formula	case	theory	remark	result
In on Al's site near the interface of amorphous Al2O3 on amorphous InGaZnO4	2.0 Å into the amorphous Al2O3 from interface 2, at a site bonded to 4 O, Fermi level at the VBM of amorphous InGaZnO4, against tetragonal In and fcc Al	HSE06 hybrid DFT	one site in one model; a hybrid's energy for a metal is a doubtful reference; not checked against measurements	defect formation energy in charge state 0 5.02 eV
zinc-blende CdTe	indium–phosphorus complex (In(Cd)–P(Te)), charge 0, atom: P with 1 In at 2.51 Å and 3 Cd at 2.55 Å, part of the defect	r²SCAN ΔSCF	such values missed their lab check, which had only other elements	P 2p core-level binding energy shift relative to substitutional P on the Te site in charge state -1 0.65 eV; P 2p initial-state CLS vs. P_Te (q = -1) 0.67 eV; final-state contribution to the P 2p core-level shift relative to P on the Te site in charge state -1 -0.02 eV